{"compound": "isolated neutral Ir–Pb diatomic system", "system": "lowest electronic state found, head-on collision, vs. center-of-mass energy", "method": "scalar-relativistic MP2", "remark": "not checked against measurements; lacks spin-orbit coupling, which matters here", "r_min(E = 1 eV) [Å]": 1.937, "r_min(E = 3 eV) [Å]": 1.879, "r_min(E = 10 eV) [Å]": 1.746, "r_min(E = 30 eV) [Å]": 1.559, "r_min(E = 100 eV) [Å]": 1.300}
{"compound": "isolated neutral He–Ne diatomic system", "system": "lowest electronic state found, head-on collision, vs. center-of-mass energy", "method": "scalar-relativistic PBE0", "remark": "the same calculation in r2SCAN missed its lab check on noble gases' repulsion below 80 eV", "r_min(E = 1000 eV) [Å]": 0.139, "r_min(E = 3000 eV) [Å]": 0.0653}
{"compound": "amorphous Al2O3 with 7.2 OH per 100 Å² of surface", "system": "isopropoxodimethylaluminium adsorbed on a full inhibitor layer of (dimethylamino)trimethylsilane (bound by SiMe3(NMe2) + H* → SiC3H9* + C2H7N; 2.7 per nm²), supercell area of 1.11 nm²", "method": "r2SCAN+rVV10", "remark": "not checked against measurements; one patch of a glass that a learned potential made; the slab has a lower form", "molecular adsorption energy, E(surface + molecule) − E(surface) − E(molecule) [eV]": -1.32}
{"compound": "bare NiSi(010), in the setting Pnma, whose b is the shortest axis", "system": "Si atom (in Cl2HSi; bonded to H and 2 Cl, and to Si of the surface) of reacted SiHCl3 (split into Cl2HSi (on Ni and Si) and Cl (on Si)), coverage 0.89 per nm²", "method": "PBEsol ΔSCF on r2SCAN+rVV10 geometries", "remark": "not checked against measurements; the thin slab distorts; the surface is metastable, as it has a lower form; other products may be lower", "shift in silicon 2p3/2 binding energy, after addition of the substrate's work function before adsorption, from that of silicon bonded to H and 3 Cl in SiHCl3 vapour [eV]": -3.31}